Calculated properties

Ga2SnTe (I-42d), (001) facet, outermost layer half a layer of Ga, subsurface SnTe by r²SCAN+rVV10 → outer atoms move out from slab middle (Ga) -1.37 Å
MgHfN2 (R-3m), (21-34) facet, outermost layer MgHfN2, subsurface MgHfN2 by DFT (r2SCAN) → surface energy 2.08 J/m2
CaPdIn2 (Cmcm), dilute-limit Mg incorporation by DFT (r2SCAN) (remark: it replaces In) → heat of solution at saturation 0.05 eV, change of volume 0.1 Å³ per solute atom
La15GdO24 (C2), (001) facet, outermost layer La3GdO6, subsurface LaO2, from the bulk band edges by hybrid DFT (HSE06) → ionization potential 5.14 eV